Calculated properties

Task: estimate the ωB97X-D3(BJ) result for the product complex of the vapor-phase ligand redistribution ZrCl4 + Ga(CH3)3 → Zr(CH3)Cl3 + Ga(CH3)2Cl (in the singlet electronic state).
Answer: S_rel (298 K, 1 bar, separated reactants as zero) -149.5 J/(mol K), length of the additional Cl-Ga bond between the two reactants 2.39 Å, Mayer bond order (MBO) of the additional Cl–Ga bond linking the reactants 0.45 and total Hirshfeld charge of the reactant 1 fragment -0.07 e

Q: What does harmonic transition-state theory on r2SCAN+rVV10//rev-vdW-DF2 give for the reaction SiH3Cl* → SiH3* + Cl* on Ru/Si-terminated CsCl-type RuSi(110) with 2.1 trimethylenemethane (tmm) per nm² preadsorbed (0.97 nm² cell, tmm: trimethylenemethane) (remark: the same calculation in rev-vdW-DF2 missed its lab check on clean surfaces' barriers; the barrier may be too high, as the path starts above the reactants' lowest state; the path may rise further; only an estimate, as no saddle converged)?
A: The log10 of the reverse rate constant in s⁻¹ at 300 °C, per site at unit coverages is 5.6 and the log10 γ (reaction probability per gas-phase collision with the surface, no blocking by the layer, 300 °C) is 0.0.

Task: estimate the DFT (r2SCAN) result for carborundum (space group F-43m) (pure shear stress on the (110) plane in the [001] direction).
Answer: change in volume when sheared to 21% strain 2.8 %, change in volume when sheared to 24.5% strain 4.4 %, change in volume when sheared to 25.7% strain 5.5 %, change in volume when sheared to 26.2% strain 5.9 %, change in volume when sheared to 27.1% strain 6.9 % and change in volume when sheared to 28% strain 8.7 %

Q: What does DFT (r2SCAN) give for the 12 O atoms (those within 4 Å of the defect) at interstitial H (charge -1; as H on metal; nearest metals Zn at 1.7 Å, In at 1.9 Å, In at 2.7 Å, In at 3.3 Å and Ga at 3.3 Å) in amorphous In-Ga-Zn oxide (In:Ga:Zn = 5:1:3) (remark: not checked against measurements; a learned potential made the glass; usually not the lowest form at this charge; without the cell's charged background, about 0.2 eV higher per unit of positive charge)?
A: The mean O 1s binding energy shift in the initial-state approximation, relative to the same atoms without the defect is -0.19 eV.

Task: estimate the DFT (r2SCAN) result for interstitial sulfur (S_i) diffusion in trimolybdenum silicide (space group Pm-3n) (at the highest-energy saddle point for 3D diffusion, S coordinated by 3 Mo and 2 Si).
Answer: lower local-mode energy ħω_⊥ of sulfur transverse to the path (frozen host) 57 meV and higher vibrational energy ħω of S perpendicular to the migration path (host atoms fixed) 58 meV

Task: estimate the DFT (r2SCAN) result for N on B's site next to Si on B's site in h-BN (space group P63/mmc) (at the measured lattice, charge +1).
Answer: N Bader charge (one atom, 2.7 Å from the defect center) -2.25 e, N Bader charge (one atom, 2.8 Å from the defect center) -2.29 e, B Bader charge (one atom, 3.0 Å from the defect center) 2.21 e, average partial charge from Bader analysis of 2 boron atoms 3.3 Å away from the defect center 2.21 e, average partial charge from Bader analysis of 2 boron atoms 3.4 Å away from the defect center 2.23 e and B Bader charge (one atom, 3.5 Å from the defect center) 2.21 e

Task: estimate the DFT (PBEsol) result for the band of the rock of CH3 bonded to Si (the 2nd highest in wavenumber of 3 such; 2 modes per cell) at the reacting site before the step O-SiMe3* + TiCl4 → O-TiCl3* + SiMe3Cl (earlier: SiMe3(NMe2) binds at O-H and loses NMe2 as HNMe2) on hydroxylated α-Al2O3(0001), with 15.3 bridging OH per nm² (1.4 nm² cell) (remark: not checked against measurements).
Answer: per-cell infrared absorption intensity for light polarized normal to the surface 4.5 km/mol

Q: What does DFT (r2SCAN) give for S trapped at a vacancy of Ni in Al3Ni2 (space group P-3m1) (S in 7-fold Al coordination)?
A: The closest S-Al contact is 2.16 Å and the d(S–V_Ni) with the vacancy at the nearest ideal Ni site is 0.60 Å.

Q: What does r2SCAN+rVV10 give for cation-deficient wurtzite ZnO with 4.17% of cation sites vacant to compensate Sc on 8.33% of cation sites (σ = 0, monodomain, single SQS configuration, Zn42Sc4O48) (remark: not checked against measurements)?
A: The C11 is 187 GPa, the C12 is 122 GPa, the C13 is 101 GPa, the C33 is 158 GPa and the C44 is 37 GPa.

Q: What does optB88-vdW//rev-vdW-DF2 give for the reaction Ru(tmm)(CO)3* → Ru(tmm)(CO)2* + CO* on Al-terminated RuAl(100) precovered with 14.9 Al per nm² (1.61 nm² cell, tmm: trimethylenemethane) (remark: the same calculation in rev-vdW-DF2 missed its lab check on clean surfaces' barriers; the saddle has no imaginary mode on a rigid slab; the surface itself rearranges; the layer is metastable; it binds differently on the clean surface)?
A: The ETS(covered) − ETS(clean), both relative to the gas phase is -1.23 eV.

Task: estimate the HSE06 on r2SCAN geometries result for an excess Zn atom in non-crystalline SrTiO3 (charge state 0, averaged over the lowest-energy site in each cell) (remark: not checked against measurements; a learned potential made the glass).
Answer: E_sol vs. isolated Zn atom 0.66 eV

Q: What does DFT (r2SCAN) give for the Mg_Ti–H_i pair in tetragonal strontium titanium oxide (charge -1, Cs symmetry, atom: the defect's H, with 1 O, 1 Mg and 2 Sr as neighbours) (remark: the perfect host has unstable modes in r2SCAN)?
A: The maximum eigenvalue of the atom's 3×3 on-site Hessian block (all other atoms frozen) is 42.3 eV/Å², the middle eigenvalue of the on-site force-constant matrix with all other atoms held fixed is 3.43 eV/Å², the self-force constant along the softest principal axis with the rest of the lattice frozen is 3.26 eV/Å² and the EZP(H) − EZP(D) in the harmonic approximation is 93 meV.

Q: What does DFT (r2SCAN) give for In-substituted CdTe (F-43m, 6.25% In occupancy on the Cd site, 9.0×10²⁰ cm⁻³) (periodically arranged neutral impurities, cell dimensions from r2SCAN+rVV10 for the undoped crystal, no spin-orbit interaction) (remark: not checked against measurements; its carriers are neither clearly free nor bound)?
A: The computed ΔEg on doping (host-like band edges) is -0.177 eV.

Q: What does PBE0-D3(BJ) on r2SCAN+rVV10 geometries give for the reaction W-O + H2 → W-H + H-O of one molecule with one W-O bond in WO3 glass (at one typical W–O bond of length 1.69 Å, with 5 O on the attacked W and 1 W on the leaving O) (remark: a learned potential made the glass; its cells are open ones, with large voids; reducing the cations instead may be far more favourable; the attacked bond doesn't fully break)?
A: The computed Γ-point band gap of the cell at the transition state is 3.50 eV and the computed Eg(Γ) of the product cell is 3.66 eV.

Task: estimate the rev-vdW-DF2 result for the band of the antisymmetric Si-C stretch of CH3 bonded to Ru and Si (one mode per cell) at the reacting site before the step Cl* + SiMe3* → SiMe3Cl (earlier: SiMe3Cl dissociates at its bond to Cl) on clean Ru(0001) surface (slab model with a cell area of 1.0 nm²) (remark: not checked against measurements).
Answer: per-cell infrared absorption intensity for light polarized normal to the surface 0.1 km/mol

Task: estimate the HISS result for a Si dangling bond (backed by three Si, a model of the Pb1 centre) with added S near the interface of Si4O5N2 on Si(001) (1.1 Å into the Si from interface 2) (remark: one site in one model; shallow levels aren't counted; a lower structure may be missing; the passivant also bonds to other atoms).
Answer: q(EF = E_VBM), Si 1 e and stable charge state with the Fermi level at the conduction band minimum of Si -1 e

Task: estimate the HSEsol result for the Ga_Sn–Sb_Sn pair in rutile tin(IV) oxide (space group P4_2/mnm) (ground-state configuration in each charge state) (remark: the pair may not be bound; the supercell may bias an open shell's anisotropy; not checked against measurements).
Answer: lowest of the three principal elastic dipole components, charge +2, Fermi level pinned to the VBM (positive = lattice dilation) -12.8 eV, intermediate principal value of the elastic dipole tensor (positive = expansive) for charge state +2, Fermi level at the VBM -8.0 eV and largest principal elastic dipole component, q = +2, Fermi level referenced to and set at the VBM (positive sign for lattice dilation) 1.0 eV

Task: estimate the PBEsol ΔSCF on HSE06+D3(BJ) geometries result for a Hf atom (bonded to 5 O at 2.03 to 2.13 Å; 2.0 Å from the defect's centre; 2.3 Å into the amorphous HfO2 from the interface) at an O vacancy (charge 0; 1.5 Å into the amorphous HfO2 from the interface) in a stack of amorphous HfO2 on monolayer WSe2 (remark: atoms' shifts narrowly missed their lab check; one small model of the interface; the frozen core made Hf's shifts 21% too large in test molecules).
Answer: Hf 4f CLS vs. mean BE inside defect-free a-HfO2 -0.69 eV, Hf 4f binding energy shift due to initial-state effects, relative to the line averaged over the interior of the amorphous HfO2 before the defect is introduced -0.18 eV and final-state contribution to the Hf 4f core-level shift relative to the mean line inside defect-free amorphous HfO2 -0.51 eV

Task: estimate the hybrid DFT (HSE06) result for the point defect Bi_La in rhombohedral lanthanum aluminum oxide (remark: a further charge may be stable).
Answer: highest stable defect charge state 0.00 e and lower end of the stable charge-state range -2 e

Task: estimate the HISS + one-dimensional multiphonon theory with HSE06 coupling result for the V_C–V_C pair in carbon (space group Fd-3m) (total spin moment of 0 μB in the +2 charge state and 1 μB in the +1 charge state) (remark: such values missed their lab check badly, and real capture can be far faster).
Answer: hole capture cross section by direct multiphonon emission at 300 K for the defect in charge state +1 3.7e-20 cm²

Q: What does r2SCAN+rVV10 give for a surface O atom (bonded to 2 Hf, and to C of the adsorbate; level with the adsorbate-free surface's top heavy atom) beside intact adsorbed hexafluorobutadiene on bare monoclinic HfO2(001) (coverage 0.95 per nm²) (remark: the surface is metastable, as it has a lower form; at best metastable, as a reacted form is lower; a bond of the surface opens)?
A: The smallest bond length d(O–Hf) is 2.16 Å, the largest bonded O–Hf distance is 2.25 Å and the surface–adsorbate O–C bond length is 1.33 Å.

Task: estimate the TASK result for a dangling bond on a Ga atom bonded to three N, with Br added, near the interface of SiO2 on the polar orientations of GaN (depth 0.7 Å in the GaN, Ga-polar (0001) face against SiO2, interface 1) (remark: one site in one model; one charge is only metastable; a lower structure may be missing; the passivant also bonds to other atoms; the passivant doesn't stay bonded at the defect; the defect moves or rebonds away from this site; a nearby site is lower; a lower state of another sort isn't counted; the same calculation in HSE06 missed its lab check).
Answer: thermodynamic charge transition level ε(+1/0) referenced to the GaN valence band maximum -0.31 eV

Q: What does r2SCAN+rVV10 give for the reaction Sc* + 3 F* + 2 NH3(g) → Sc vacancy + ScF3(NH3)2(g) at a top Sc atom (originally bonded to 6 F) on ScF3(100) at its sixfold site (1.62 nm² cell) (remark: not checked against measurements; includes a rearrangement of the surface; the vacancy's form may be peculiar to r2SCAN+rVV10)?
A: The net reaction energy per atom removed is 1.98 eV.

Task: estimate the DFT (r2SCAN) result for an O atom (bonded to 3 In and 1 Zn; 2.81 Å from the defect) at an O vacancy holding one H (charge +1; as H on metal; the missing O was bonded to 1 In and 3 Zn; nearest metals In at 1.8 Å, Zn at 2.1 Å, Zn at 2.3 Å, Zn at 3.1 Å and Zn at 3.3 Å) in amorphous indium zinc oxide with an atomic In:Zn ratio of 1:1 (remark: such values missed their lab check; a learned potential made the glass; includes a lasting rearrangement of the glass).
Answer: ¹⁷O quadrupole coupling C_Q (eQV_zz/h) 2.48 MHz and quadrupolar asymmetry parameter ηQ 0.14

Task: estimate the harmonic transition-state theory on optB88-vdW//rev-vdW-DF2 result for the reaction SiHCl3* → SiHCl2* + Cl* on Ni/Si-terminated NiSi(111) precovered with 1.7 CH2CHCH2 per nm² (1.16 nm² cell) (remark: the same calculation in rev-vdW-DF2 missed its lab check on clean surfaces' barriers; the saddle is mainly another motion than the bond's breaking).
Answer: log10(kf/s⁻¹) at 200 °C 8.8, log10(kf/s⁻¹) at 300 °C 9.3, log10(kf/s⁻¹) at 400 °C 9.6 and log10 of the reverse rate constant in s⁻¹ at 300 °C, per site at unit coverages -3.5

Task: estimate the LAK on r2SCAN geometries result for a Ga atom (bonded to 5 O; to 4 O without the defect; 2.43 Å from the defect) at interstitial H (charge +1; as a hydroxyl; nearest metals Ga at 2.4 Å, In at 2.6 Å, Zn at 2.9 Å, In at 3.1 Å and In at 3.2 Å) in amorphous mixed oxide of indium, gallium and zinc in the atomic proportions 5:1:6 (remark: such values missed their lab check; a learned potential made the glass).
Answer: NQCC C_Q for Ga-71 -20.4 MHz

Task: estimate the HSE06 on r2SCAN geometries result for a Ga atom (with a share of the trapped electrons; neighbours O at 1.86, 1.88 and 1.89 Å; nearest metal Zn at 2.45 Å; 1.65 Å from the defect) at an O vacancy (charge 0; the missing O was bonded to 2 In, 1 Ga and 1 Zn; nearest metals Zn at 1.6 Å, Ga at 1.7 Å, In at 2.4 Å, In at 2.6 Å and In at 3.5 Å) in amorphous mixed oxide of indium, gallium and zinc in the atomic proportions 2:3:1 (remark: such values missed their lab check; a learned potential made the glass; the sign means little, as η is near 1).
Answer: NQCC C_Q for Ga-71 -6.6 MHz and quadrupolar asymmetry parameter ηQ 0.93

Q: What does DFT (r2SCAN) give for the point defect Al_i in 2H-aluminium nitride (charge +3, Cs symmetry, local vibrational mode: the 2nd highest of 2, mostly of atoms other than the defect's Al, in a phonon gap)?
A: The kinetic energy distribution (KED) fraction of the mode for Al at 2.40 Å from the defect Al (higher-share atom of 2) is 0.03, the fraction of the mode's kinetic energy on an Al atom 2.40 Å from the defect Al (smaller fraction of 2 such atoms) is 0.02 and the fraction of the mode's kinetic energy on one N atom 1.82 Å from the defect Al atom is 0.02.

Q: What does DFT (r2SCAN) give for Si substituting for Al near the a-Al2O3/a-InGaZn4O7 interface (0.5 Å into the amorphous Al2O3 from interface 1, at a site bonded to 5 O, Fermi level at the VBM of amorphous InGaZn4O7, against Si and fcc Al) (remark: one site in one model; not checked against measurements)?
A: The formation energy, charge state +1 is -0.37 eV.

Task: estimate the hybrid DFT (HSE06) result for the oxygen vacancy (V_O) close to the interface of ZnO(11-20) with amorphous Al2O3 (interface 1, depth 2.1 Å into a-Al2O3, 3 aluminum neighbors) (remark: one site in one model; one charge is only metastable; not converged with the cell's size; a lower structure may be missing; this method missed its lab check).
Answer: thermodynamic charge transition level ε(+2/0) referenced to the ZnO valence band maximum 3.88 eV, EC − Et (+2/0, ZnO) -1.36 eV, thermodynamic transition level ε(+2/0) relative to the valence band maximum of amorphous Al2O3 3.75 eV and trap level (+2/0) below EC of a-Al2O3 1.69 eV

Task: estimate the rev-vdW-DF2 result for the reaction AlH3I* → AlH2I* + H* on Al-terminated D023-ZrAl3(110) (remark: this method puts whole depositions too far uphill).
Answer: ΔE of reaction with adsorbates at infinite separation -0.21 eV

Task: estimate the PBEsol on r2SCAN geometries result for an Be atom occupying an Ta site in amorphous Ta4N (mean value over the sites sampled) (remark: not checked against measurements; a learned potential made the glass; sites were chosen for an easy hop of the host's atom).
Answer: barrier to jump into a neighbouring Ta vacancy 0.66 eV